Simulation summary

1. CrCu8 (space group I4/mmm): MACE-MPA-0 (machine-learned potential) C44 78.31 GPa, Hill-averaged Poisson ratio 0.353, polycrystalline longitudinal elastic wave velocity v_l 4.676 km s⁻¹, transverse acoustic velocity v_T in polycrystalline form 2.231 km s⁻¹, Debye temperature Θ_D from the average sound velocity 322.9 K
2. orthorhombic Cs2Ag2Si3C (space group Pmm2, orthorhombic): r2SCAN meta-GGA (remark: doubtful) ⟨ε_∞⟩ 4.565, long-wavelength refractive index n_∞ averaged over polarisation directions 2.137
3. TaTi2SiC4 (space group P3m1), -0.8% uniaxial strain along [0001]: MACE-MPA-0 (machine-learned potential) (remark: without LO-TO splitting) ω_max(Γ) 595 cm⁻¹
4. rhombohedral La2SeF2Cl2 (space group R-3m, rhombohedral): HSE06+D3(BJ) ΔH_f -3.28 eV/atom
5. trigonal In4Al2AsSb5 (space group P3m1, trigonal): r2SCAN+D3(BJ) volume per atom 31.6 Å^3/atom
6. tetragonal Rb2HgGeSe4 (space group I-42m, tetragonal): r2SCAN meta-GGA volume per atom 30.2 Å^3/atom
7. orthorhombic Ti3O (space group Cmmm, orthorhombic): r2SCAN+D3(BJ)-ATM mean density of states in a window of roughly ±0.2 eV centred on E_F 0.482 states/eV per atom, average electron speed at the Fermi level 3.420 10⁵ m/s, intraband plasma frequency ω_p (isotropic average) 3.723 eV, ⟨ρλ⟩ (orientational average) 14.24 10⁻¹⁶ Ω m²
8. orthorhombic Ga4PAs2Sb (space group Pmm2, orthorhombic): GFN1-xTB (tight binding) Debye temperature Θ_D from the average sound velocity 282.0 K
9. Pd2Tl3 (space group P-3m1), -2.4% biaxial strain in the (10-10) plane: DFT (PBEsol) mean density of states in a window of roughly ±0.2 eV centred on E_F 0.278 states/eV per atom, strain energy per atom 9.921 meV atom⁻¹, average in-plane normal stress (+ tensile, − compressive) -2.966 GPa
10. triclinic Sn3Pb5O12 (space group P1, triclinic): DFT (PBEsol) (remark: doubtful) ⟨ε_∞⟩ 7.411, long-wavelength refractive index n_∞ averaged over polarisation directions 2.722
11. monoclinic ZnTeO4 (space group P2/c, monoclinic), pressure: 8 GPa: HSE06 hybrid DFT theoretical energy band gap 3.09 eV
12. tetragonal CoTiNi2N (space group P4/mmm, tetragonal): MACE-MPA-0 (machine-learned potential) C44 63.10 GPa, largest normal-mode wavenumber at the simulation cell's Brillouin-zone center 491.9 cm⁻¹, Hill-averaged Poisson ratio 0.334, polycrystalline longitudinal elastic wave velocity v_l 6.040 km s⁻¹, transverse acoustic velocity v_T in polycrystalline form 3.014 km s⁻¹, Debye temperature Θ_D from the average sound velocity 454.1 K
13. trigonal Hf2TiSe3Te3 (space group P3m1, trigonal), uniaxial strain ε = +4.5% along [11-20]: HSE06+D3(BJ) mean density of states in a window of roughly ±0.2 eV centred on E_F 0.155 states/eV per atom, strain energy per atom 13.84 meV atom⁻¹, uniaxial stress (+ tensile, − compressive) 3.999 GPa
14. tetragonal Cd3WN4 (space group I-42m, tetragonal): r2SCAN meta-GGA electron band mass 0.70 m_0
15. monoclinic Gd3RbK2S6 (space group C2/m, monoclinic): SevenNet-l3i5 (machine-learned potential) ΔH_f -1.89 eV/atom
16. Ta3NbCo4Ge4 (space group P-43m), +1% uniaxial strain along [110]: DFT (PBEsol) theoretical minimum vertical band gap 1.484 eV